DFT results

K2NaMnBr6 (P21/c)
functional: r²SCAN+U
cell volume per atom: 30.7 Å³ per atom

CrAlP₂ (I4̄2d)
functional: r²SCAN
cell volume per atom: 20.3 Å³ per atom

Sr2HoTaO6 (P21/c)
functional: HSE
remark: 4f levels left out
computed minimum direct band gap: 5.56 eV

CsNbBr₆ (R3̄)
functional: GGA-PBE
net magnetic moment μ: 0.00 μ_B/atom

Ba₂Ca₃Y₄O₁₁ (C2/m)
functional: GGA-PBE
density: 4.94 g cm⁻³
E_hull (compound itself excluded from the hull): 26 meV/atom
E_coh: 6.19 eV/atom

Fe₂Ni₃S₂ (R3̄m)
functional: GGA-PBEsol
net magnetic moment μ: 1.05 μ_B/atom

GaBP₂O₈ (P3₂21)
functional: r²SCAN
density: 3.38 g cm⁻³
E_hull (compound itself excluded from the hull): 39 meV/atom
E_coh: 5.57 eV/atom

RbNaTi₂O₅ (Cm)
functional: r²SCAN+rVV10
net magnetic moment μ: 0.00 μ_B/atom

hexagonal KLaF₄ (P6̄)
functional: r²SCAN
formation enthalpy: -4.02 eV/atom

SrGaBO₄ (Cc)
functional: r²SCAN
density: 4.57 g cm⁻³
E_hull (compound itself excluded from the hull): 44 meV/atom
E_coh: 5.82 eV/atom

ZnMnF₄ (I4₁md)
functional: r²SCAN+U+rVV10
cell volume per atom: 12.2 Å³ per atom

Li₃MgCuSn₂ (R3m)
functional: r²SCAN
cell volume per atom: 18.2 Å³ per atom